DFT results

Cs2PoAt6 (space group Fm-3m), tellurium dopant on a polonium site (TePo), substituted fraction x = 1/4 by r2SCAN+D3(BJ) (remark: doubtful: it includes the strain energy of another functional's geometry) -> energy of substitution 0.45 eV
K2AgVS4 (space group C2/c), neutral native sulfur interstitial (S_i), cell size N_atoms = 32 by HSE06 hybrid DFT -> calculated maximum gap around the Fermi energy 2.069 eV, calculated E_LUMO − E_HOMO 2.069 eV